Calculated properties

With DFT (r2SCAN), we obtain for Cl interstitial defect in a low-density amorphous InGaZnO4 network (4.75 g cm⁻³) (site-averaged, Fermi level at the conduction band minimum (n-type limit), ½Cl2 reference) (remark: a learned potential made the glass; not checked against measurements) an energy of formation for charge state -1 of -1.88 eV.
Calculations on Mo(C2H4)Cl3 adsorbed on Mo(110) with rev-vdW-DF2 (remark: this method missed its lab check) yield a formation energy relative to Mo(s), CH4(g), HCl(g) and H2(g) of -3.80 eV.
With HSE06 (relaxed in HSE06), we obtain for molecular O2 trapped interstitially in an amorphous In/Ga/Zn oxide, In:Ga:Zn = 4:1:1 (void-adjacent site, q = 0 geometry: triplet O2, d(O–Zn) = 2.33 Å, no metal bond on the second O, E_F = E_CBM, referenced to gas-phase O2) (remark: a learned potential made the glass; not checked against measurements, and a related check on crystals missed; without dispersion; one site in one model) an energy of formation for charge state 0 of 1.03 eV, an energy of formation for charge state -1 of 0.70 eV and an energy of formation for charge state -2 of 0.23 eV.
With DD-PBE0, we obtain for one added water molecule (whole or as two hydroxyls) in amorphous In-Ga oxide (In:Ga = 3:1) (at a site beside a void where it rests at charge 0 as two hydroxyls, with O bonded to Ga at 1.97 Å, In at 2.23 Å, In at 2.63 Å, and O bonded to Ga at 1.91 Å, In at 2.28 Å, Fermi level at the conduction band minimum, against water vapour) (remark: a learned potential made the glass; not checked against measurements, and a related check on crystals missed; without dispersion; one site in one model) an energy of formation for charge state 0 of -0.92 eV.